Compound; Symmetry; Theory; Result
Cs₃PdH₅; P4/mbm; HSE06 hybrid DFT; "calculated minimum direct band gap 3.38 eV; calculated E_gap with SO coupling 3.16 eV"
V₅S₆; P-31c; r2SCAN meta-GGA; incompressibility 91 GPa
Na₂TaNbTe₄; P-6m2; r2SCAN meta-GGA; r2SCAN band gap before spin-orbit correction 0.59 eV
La₂AlCrO₆; C2/m; r2SCAN+U; "average Bader volume per La atom 16.9 Å^3; average Bader volume per Al atom 3.1 Å^3; average Bader volume per Cr atom 7.3 Å^3; average Bader volume per O atom 11.5 Å^3"